We ran DFT-HSE06 on the Li-As pair (Li_Ga–As_N) in wurtzite gallium(III) nitride (P6_3mc, hexagonal) (in its lowest form at each charge) (remark: not checked against measurements) and found that its lowest of the three principal elastic dipole components, charge -2, Fermi level pinned to the VBM (positive = lattice dilation) is 19.2 eV, its median eigenvalue of P_ij for q = -2 and E_F = E_v (positive = lattice expansion) is 19.2 eV and its highest principal component of the elastic dipole tensor, P_max (charge state -2, Fermi level at the valence band maximum, positive for expansion of the host) is 21.3 eV.